Mg4La5Ag in P4/mmm / r2SCAN meta-GGA / D(E) averaged from about 0.4 eV below to about 0.4 eV above E_F: 0.993 states/eV per atom
W3ReSe4Te4 in Imm2 / optB88-vdW / D(E) averaged from about 0.4 eV below to about 0.4 eV above E_F: 0.223 states/eV per atom
AlGa4Au3Y2 in C222, #21, zinc-on-gallium substitution (Zn_Ga) (site 3 of 3), 1 out of 12 / vdW-DF-C09 / D(E) averaged from about 0.4 eV below to about 0.4 eV above E_F: 0.387 states/eV per atom
Hf9In2Al in P4/mmm, neutral Al-on-In antisite, 24-atom cell / optB88-vdW / D(E) averaged from about 0.4 eV below to about 0.4 eV above E_F: 0.853 states/eV per atom
Fe3Co4NiB4 in Cm, Ru substituting for Fe (next to 4 B, 5 Co, 3 Fe and 3 Ni), 1 in 9 / HSE06 hybrid DFT (remark: doubtful: the cell isn't fully relaxed) / D(E) averaged from about 0.4 eV below to about 0.4 eV above E_F: 0.231 states/eV per atom / spin polarization near E_F: -3.83 % / total spin magnetic moment of the cell: 46.02 μB / largest local magnetic moment (spin contribution): 3.237 μB
Zr3MoAl2N2 in P3m1, Bi substituting for Zr (site 1 of 3), 1 in 12 / DFT-LDA / D(E) averaged from about 0.4 eV below to about 0.4 eV above E_F: 0.429 states/eV per atom
GaAgAu5 in P4/mmm, #123, lithium-on-gallium substitution (Li_Ga), 1 out of 4 / HSE06 hybrid DFT / D(E) averaged from about 0.4 eV below to about 0.4 eV above E_F: 0.253 states/eV per atom
SnLa3O in R-3m, #166 / DFT (PBEsol) / D(E) averaged from about 0.4 eV below to about 0.4 eV above E_F: 0.898 states/eV per atom